DFT results

Compound; Case; Functional; Remark; Desorption energy of the etch product [eV]
CuI(110) slab; reaction Cu(CH3)* → Cu vacancy + Cu(CH3)(g) at a top Cu atom (originally bonded to 3 I), 1.52 nm² supercell; ωB97M-V//r²SCAN+rVV10; "not checked against measurements; includes a rearrangement of the surface; the vacancy's form may be peculiar to r2SCAN+rVV10"; 2.29
α-PdCl2 (110); reaction Pd(NMe2)* + Cl* → Pd vacancy + PdCl(NMe2)(g) at a top Pd atom (originally bonded to 4 Cl), 1.55 nm² supercell; rev-vdW-DF2//r²SCAN+rVV10; "not checked against measurements; another spin state is close in energy"; 4.90